Formula  Space group  System  Functional  Result  lab value
triclinic CaGe₂O₅  -  -  hybrid DFT (HSE06)  calculated smallest direct gap 4.64 eV; calculated E_g (with SOC) 4.61 eV; crystal density 4.82 g/cm^3; energy above the lowest-energy combination of other phases 3 meV per atom  CaGe2O5 (phase not stated): density 4.86 g/cm³
cubic Mo₃PtN  Pm3̄m, cubic  -  DFT (r2SCAN)  bulk modulus K 302 GPa  -
rhombohedral Mg₃CdTe₃S(112̄0)  R3m, rhombohedral  against: water  r2SCAN+rVV10  IE (semilocal DFT) 5.98 eV; depth of the conduction band minimum below the vacuum level in semilocal DFT 3.74 eV  -
monoclinic Ba₄Ti₄Ge₅O₂₂  C2/m, monoclinic  -  hybrid DFT (HSE06)  calculated smallest direct gap 4.07 eV; calculated E_g (with SOC) 4.03 eV; crystal density 5.18 g/cm^3; energy above the lowest-energy combination of other phases 33 meV per atom  -
orthorhombic VAlGe  Fdd2, orthorhombic  -  r2SCAN+rVV10  maximum local magnetic moment 0.86 μB; magnetization 0.00 T; modulus of the electron spin polarization P(E_F) 0.00 %; ferromagnetic stabilization energy relative to the lowest competing magnetic order -11 meV per magnetic atom  -
rhombohedral ZnBeTe₂  R3m, rhombohedral  -  HSEsol  magnetic moment 0.00 μ_B/atom  -
trigonal MnFe₃N₅(0001)  P3m1, trigonal  slab: large  DFT (r2SCAN)  r2SCAN-calculated adsorption energy E_ads for COOH -0.72 eV  -
tetragonal TiTe₄  P4/mcc, tetragonal  -  r2SCAN+rVV10  bulk modulus K 34 GPa  -
orthorhombic ordered Ga₀.₂₅Al₀.₇₅Sb(230)  Pmn2₁, orthorhombic  -  r2SCAN+rVV10  specific surface energy 0.67 J/m^2  -
InO(NO3)  Aem2  (100) surface  HSE06, as a correction to r2SCAN+rVV10  ionisation potential at the HSE06 level 9.79 eV; HSE06 electron affinity 6.41 eV  -
Y4AgSi3As2  R-3m  (10-11) surface  DFT (r2SCAN)  specific surface energy 1.18 J/m^2  -
Zn4In8Se15S  P1  -  DFT (r2SCAN)  ΔH_f -0.76 eV/atom  -